DFT results

Compound & Space group & Functional & Bulk modulus [GPa] \\
\hline
Rh$_8$Hg$_3$Zn$_2$Sn$_3$ & Pm$\bar{3}$m & r2SCAN & 177 \\
ScAuSi & F$\bar{4}$3m & r2SCAN & 117 \\